Q: What does HSE06 ΔSCF on r2SCAN+rVV10 geometries give for a C atom (in C8H8O2Ru; bonded to H, 2 C and Ru; one of 4 alike) of the adsorbed product of the step Ru(chd)(CO)3 → Ru(chd)(CO)2* + CO (chd = 1,3-cyclohexadiene) on hydroxylated m-HfO2(-111) slab with 2.3 singly coordinated and 2.3 bridge-bonded OH groups per nm² of surface (θ = 0.76 nm⁻²) (remark: not checked against measurements; the product may have lower forms)?
A: The core-level C 1s binding-energy shift (relative to C bonded to H, 2 C and Ru in gaseous Ru(chd)(CO)3, C-C 1.43 to 1.51 Å, C-Ru 2.22 Å) is -0.81 eV.